Within HSE06, a N3≡Ga• dangling bond near the HfO2/GaN(0001) interface (0.7 Å into the GaN from interface 1, the Ga face, (0001), of GaN against HfO2, total charge 0, reaction: Ga-H + H2O → Ga-OH + H2) (remark: one path at one site in one model; not checked against measurements) is found to have an activation energy of the forward reaction of 1.35 eV, a back-reaction barrier, Eb,rev of 1.32 eV and an energy difference between final and initial states, E_f − Ei of 0.03 eV.
Within harmonic transition-state theory on rev-vdW-DF2, the reaction CH3C(C)C(C)CH3* → 2 CH3CC* on Ru/Si-terminated CsCl-type RuSi(110) precovered with 14.4 Si per nm² (0.97 nm² cell) (remark: this method missed its lab check on clean surfaces' barriers; the surface itself rearranges; the barrier may be too low, as DFT didn't follow the whole path) is found to have a log10(k_rev/s⁻¹) at 300 °C, per site at unit coverages of -1.5.
An added F atom (bonded to 2 Hf at 2.04 to 2.23 Å and 1 Ti at 2.25 Å; 2.1 Å into the amorphous HfO2 from the electrode's outer plane) at F on O's site (2.1 Å into the amorphous HfO2 from the electrode's outer plane) in a stack of amorphous layers of HfO2 and SiO2 between TiN(001) contacts with 1.7 × 10¹⁴ cm⁻² of additional oxygen was studied in LAK ΔSCF on r²SCAN geometries (remark: atoms' shifts narrowly missed their lab check; one small model of the interface; the stack has a lower, rebuilt form; the oxide's binding energies are probably too high), where its F 1s core-electron binding energy (CEBE) from the Fermi level, with one-line calibration to experiment equals 687.32 eV.
The reaction N-H* + SiH3(NiPr2) → N-SiH3* + HNiPr2 (first ligand exchange) on aminated monoclinic HfO2(001), with 3.8 bridging NH2 and 3.8 bridging OH per nm² (cell area 1.06 nm²) was studied in r²SCAN+rVV10, where its calculated E_LUMO − E_HOMO of the thin slab before the step (surface states counted) equals 4.23 eV, its calculated gap between the highest occupied and lowest unoccupied levels of the thin slab at the transition state (surface states included) equals 3.35 eV and its calculated thin-slab band gap including surface states after the reaction and removal of any gaseous product equals 3.69 eV.
BN (space group P63/mmc) (layered hexagonal structure, in tension along [0001], other stresses relaxed) was studied in r²SCAN+rVV10, where its gap between the layers (at 12.5% tensile strain) equals 3.671 Å, its gap between the layers (at 15% tensile strain) equals 3.752 Å, its gap between the layers (at 17.5% tensile strain) equals 3.834 Å and its gap between the layers (at 20% tensile strain) equals 3.916 Å.
the reaction Rh(CH2CHCHCH2)(Cp)* → Rh(CH2CHCHCH2)* + (Cp)* on Rh(111) precovered with 10.2 O per nm² (supercell area of 1.57 nm²) was studied in harmonic transition-state theory on RPBE//rev-vdW-DF2 (remark: the saddle has no imaginary mode on a rigid slab; may be too fast, as any rise to the separated fragments isn't counted), where its log10 of the probability of reaction per impinging gas molecule at 300 °C, provided the layer does not block it equals -18.2.
Within r²SCAN-D4//ωB97X-D3(BJ), the gas-phase reaction Sn(CH3)2(OH)2 + H2O → Sn(CH3)(OH)3 + CH4 is found to have a ΔH_rxn at 298 K of -53.4 kJ/mol.
Within r2SCAN, an O atom (bonded to 4 In; 3.25 Å from the defect) at interstitial H (charge +1; as a hydroxyl; nearest metals In at 2.6 Å, In at 2.7 Å, In at 2.8 Å, In at 2.9 Å and In at 3.0 Å) in amorphous In-Zn-O with In:Zn = 5:1 (remark: such values missed their lab check; a learned potential made the glass) is found to have a ¹⁷O QCC (C_Q) of -3.18 MHz and an asymmetry parameter η of the electric field gradient tensor of 0.83.
A Zn atom (bonded to 5 O; 3.95 Å from the defect) at an O vacancy holding one H (charge -1; as H on metal; the missing O was bonded to 1 In, 1 Ga and 2 Zn; nearest metals Ga at 1.5 Å, Zn at 1.9 Å, In at 2.0 Å, Zn at 2.7 Å and Zn at 2.8 Å) in amorphous InGaZnO_x (In/Ga/Zn molar ratio 5/1/6) was studied in HSE06 on r²SCAN geometries (remark: such values missed their lab check; a learned potential made the glass; it may ionize in a larger cell; metals trap two of the electrons, and in HSE06 such forms are almost never as stable as charge +1), where its electric quadrupole interaction constant C_Q(⁶⁷Zn) equals 18.5 MHz.
Within r2SCAN, an O atom (bonded to 2 In and 1 Zn; 3.05 Å from the defect) at interstitial H (charge +1; as a hydroxyl; nearest metals Zn at 2.4 Å, In at 2.5 Å, Zn at 2.7 Å, In at 2.7 Å and Ga at 3.0 Å) in amorphous InGaZnO_x (In/Ga/Zn molar ratio 2/1/3) (remark: not checked against measurements; a learned potential made the glass; includes a lasting rearrangement of the glass; without the cell's charged background, about 0.2 eV higher per unit of positive charge; with the core hole its sign may differ) is found to have an O 1s BE shift (initial state only) vs. mean O BE of the defect-free film of -0.31 eV and an initial-state O 1s core-level shift (CLS) from the same atom's binding energy in the pristine structure of 0.04 eV.
Within PBEsol ΔSCF on r²SCAN+rVV10 geometries, a Ru atom (in HO2Ru; bonded to H and 2 O, and to C of the surface) of reacted RuO4 (split into HORu (with H from the slab, on C) and 3 × O (on Si)) on CH3–Si(111) with 100% coverage of the atop sites (areal coverage of 0.87 per square nanometer) (remark: not checked against measurements; other products may be lower; less sure, as electrons probably drifted into a level that the hole pulls down; less sure for a transition metal in a compound) is found to have a Ru 3d5/2 CLS relative to Ru coordinated to 4 O in an isolated RuO4 molecule of -9.95 eV.
Within r2SCAN, an extra B atom in amorphous WN (in one cell, at the highest saddle of the easiest endless path, with nearby atoms N 1.46, W 2.07, W 2.15, W 2.39 Å away) (remark: a learned potential made the glass) is found to have an imaginary frequency of B with host atoms frozen, lowest of three modes of 130 cm-1, a second-highest of the three vibrational frequencies of B in the frozen host of 612 cm-1 and a B vibrational frequency (frozen host, highest of three modes) of 897 cm-1.
The W primary knock-on atom (PKA) in tungsten diselenide (2H polytype, 6-fold Se-coordinated, 150-atom supercell at 0 K, r2SCAN+rVV10 lattice constants, recoil along [-0.32 1 -0.68 -0.47], 16° from the nearest bond direction, impact parameter 0.7 Å to the Se atom 2.4 Å ahead, single trajectory at a 29.7 eV recoil) was studied in r²SCAN molecular dynamics, where its potential energy relative to the perfect crystal at 1062.24 fs equals 13.62 eV and its potential energy relative to the perfect crystal at 1587.24 fs equals 12.10 eV.
Cr on Al's site in zinc-blende AlAs (space group F-43m) (net spin 2 μB at charge +1 and 3 μB at charge 0) was studied in HISS (remark: may be a broken-symmetry spin state; such values missed their lab check), where its full width at half maximum of the emission band at 0 K for electron capture at charge +1 equals 0.15 eV.
the first transition state in the aqueous acid hydrolysis of the Si-O bond of SiF3-OSi(OH)3 (a cluster model of SiO2) with H3O⁺ (2 further explicit waters, etchant at 1 mol/L, associative path; at this point: Si-O forms) was studied in B3LYP-D4/C-PCM, where its d(Si–O) for the bond to the leaving group equals 1.607 Å, its imaginary frequency magnitude equals 168 cm-1, its incipient Si–O bond length equals 2.206 Å and its forming bond–leaving group bond angle equals 84 degrees.
An O atom (bonded to 4 Zn; 2.79 Å from the defect) at an O vacancy (charge +2; the missing O was bonded to 1 Ga and 3 Zn; nearest metals Ga at 2.1 Å, Zn at 2.3 Å, Zn at 2.4 Å, Zn at 2.5 Å and Zn at 3.2 Å) in amorphous Ga-Zn oxide (Ga:Zn = 1:2) was studied in r2SCAN (remark: such values missed their lab check; a learned potential made the glass), where its ¹⁷O QCC (C_Q) equals -1.88 MHz and its asymmetry parameter η of the electric field gradient tensor equals 0.34.
An O atom (neighbours Ga at 1.85 Å (which has 4 O), Ga at 1.89 Å (4 O), Zn at 2.03 Å (4 O); 2.53 Å from the defect) at an O vacancy (charge +2; the missing O was bonded to 1 In, 1 Ga and 1 Zn; nearest metals Zn at 2.4 Å, In at 2.5 Å, Ga at 2.7 Å, Zn at 3.0 Å and In at 3.2 Å) in low-density amorphous InGaZnO4 (5.53 g/cm³) (1 eV line broadening, absolute energy scale set by the measured peak of ZnO) was studied in r²SCAN with a full core hole (remark: such values missed their lab check; a learned potential made the glass), where its rising-edge energy at 0.25 Mb in the O K-edge absorption spectrum equals 532.85 eV, its O K-edge XAS centroid (528–548 eV) equals 538.34 eV and its oxygen K-shell absorption peak energy Ep (only peak) equals 534.9 eV.
the gas-phase reaction [ZnMeI]2 → 2 ZnMeI was studied in a collision-limit estimate on ωB97M(2)//PBE0-D3(BJ) (remark: not checked against measurements), where its maximum possible log10 k∞ at 200 °C, k∞ in s⁻¹ equals 10.8, its maximum possible log10 k∞ at 300 °C, k∞ in s⁻¹ equals 11.9 and its maximum possible log10 k∞ at 400 °C, k∞ in s⁻¹ equals 12.6.
The band of the symmetric C-H stretch of CH3 bonded to Si (3 modes per cell) at the reacting site after the step O-H* + SiMe3(NMe2) → O-SiMe3* + HNMe2 on hydroxylated α-Al2O3(1-102), with 4.1 terminal OH and 4.1 bridging OH per nm² (1.2 nm² cell) was studied in PBEsol (remark: such values missed their lab check in r2SCAN+rVV10; the product may have lower forms), where its ω_harm (intensity-weighted mean) equals 2907 cm-1.
Within HSE06, interstitial Pd in rhombohedral LaAlO3 (space group R-3c) (with the pure elements as reservoirs) (remark: a lower state may be missing; a hybrid suits this metal reservoir poorly; not checked against measurements) is found to have a formation energy with the Fermi level at midgap of 6.52 eV, a lowest-formation-energy charge state at midgap of 1 e, a ΔEf(q = +2) with the Fermi energy at the VBM of 1.05 eV, a ΔEf(q = +1) with the Fermi energy at the VBM of 3.78 eV and a ΔEf(q = 0) with the Fermi energy at the VBM of 7.27 eV.
the reaction Mo((CH3)3CN)2(N(CH3)2)2* → Mo((CH3)3CN)2(N(CH3)2)* + N(CH3)2* on Mo(321) precovered with 3.0 N(CH3)2 per nm² (supercell area of 1.67 nm²) was studied in rev-vdW-DF2 (remark: this method missed its lab check on clean surfaces' barriers; any barrier to entering the layer is left out), where its transition-state energy relative to the gas-phase reactant equals 0.42 eV.
Within ωB97M-V//ωB97X-D3(BJ), the gas-phase dissociation MnCp(CO)(OH2)⁺ → MnCp(CO) + H2O⁺ (remark: not checked against measurements) is found to have a D(0 K) of 7.35 eV.
Within DD-r²SCAN, the vacancy-H pair (V_{Si}–H_{i}) in α-quartz silicon dioxide (space group P3221) (spin magnetic moments of 0 and 1 μB in charge states -1 and -2, respectively) (remark: a lower electronic state was found; one charge is never the lowest (negative U); other motions may carry the capture; one vibration describes it poorly; such barriers missed their lab check, and real ones can be far lower) is found to have a Marcus barrier for valence-band hole capture by the -2 charge state of 0.10 eV.
Within transition-state theory on r²SCAN+rVV10, the reaction Si-O + CH3OH → Si-OCH3 + H-O of one molecule with one Si-O bond in non-crystalline HfSiO4 (one scissile bond (1.6 Å, chosen for a low TS), attacked Si center bound to 4 O, leaving-group O to 1 Si and 1 Hf at 151° to the scissile bond) (remark: not checked against measurements; a learned potential made the glass; other bonds change too; includes the molecule's move from another atom, where it may react more easily; the attacked bond doesn't fully break; no tunnelling or back reaction) is found to have a log₁₀ A (pre-exponential factor A in s⁻¹, with zero-point correction, 25 °C) of 14.8, a log₁₀ A (pre-exponential factor A in s⁻¹, with zero-point correction, 400 °C) of 13.7 and a log₁₀ A (pre-exponential factor A in s⁻¹, with zero-point correction, 900 °C) of 13.4.
Within RPBE on rescaled r²SCAN geometries, the V_C–B complex in tantalum hemicarbide (space group P-3m1) (B with 6 Ta neighbors, incl. vacancy formation, μ_B from α-B, μ_C from elemental C) (remark: not checked against measurements) is found to have a solution energy without ZPE correction of 0.61 eV.
Within RPBE//rev-vdW-DF2, C2H5* → C2H4* + H* on the Al-terminated NiAl(100) surface (remark: not checked against measurements) is found to have a reaction energy with each species adsorbed separately of -0.24 eV.
Within rev-vdW-DF2, the reaction Hf(cyclo[C(CH2)CHCHCHCH])* → Hf* + cyclo[C(CH2)CHCHCHCH]* on Si-terminated HfSi(210) (axes b < c < a) (remark: this method missed its lab check) is found to have an intrinsic activation energy of the surface step, from the adsorbed reactant of 2.76 eV.
a H adatom on bare MgO(100) was studied in rev-vdW-DF2 (remark: the same calculation in r2SCAN+rVV10 missed its lab check on barriers; the program warned about an electronic state), where its activation energy for adatom hopping along the easiest direction equals 0.446 eV.
polar orthorhombic (Pca21) ZrO2 with Sr on 6.25% of the cation sites and Nb on 12.5% of the cation sites (stress-free, one quasi-random Zr26Nb4Sr2O64 cell, single domain, axis 1 the long one and 3 along the polarization as counted from fluorite) was studied in PBEsol (remark: not checked against measurements), where its elastic tensor component C11 equals 301 GPa, its elastic tensor component C22 equals 343 GPa, its elastic tensor component C33 equals 355 GPa, its elastic tensor component C23 equals 123 GPa, its elastic tensor component C13 equals 101 GPa and its elastic tensor component C12 equals 121 GPa.
Cl at an interstitial site (Cl_{i}) in gold (space group Fm-3m) (other low-energy Cl position, CN = 6 (Au), 2.06 Å to the nearest regular Au lattice site) was studied in r2SCAN, where its energy quantum of the softest of the three localised chlorine vibrations with the host held fixed equals 26 meV, its Cl LVM energy (middle of 3 modes, fixed host) equals 26 meV and its ħω_max of the three Cl modes (fixed host) equals 26 meV.
Within HSE06, Se substituting for O (SeO) in baddeleyite (zirconium dioxide) (oxygen site having 4 zirconium neighbours, mean distance 2.21 Å, excess of spin-up over spin-down worth 1 μB at charge +5 and 0 μB at charge +4) (remark: it has rearranged away from the named sites; one charge is never the lowest (negative U); an unsure charge correction; such values missed their lab check) is found to have a full width at half maximum of the emission band at 0 K for electron capture at charge +5 of 0.51 eV.
Pt on Si's site with added H near the HfO2/SiO2/Si0.75Ge0.25(001) interface, with Si0.75Ge0.25 strained to Si (distance into Si0.75Ge0.25 from interface 1: 3.1 Å (upper (001) face of Si0.75Ge0.25, SiO2 overlayer)) was studied in HSE06 (remark: one site in one model; this method missed its lab check), where its isotropic 195Pt hyperfine parameter at the most spin-polarized atom in charge state 0 equals -255.5 MHz.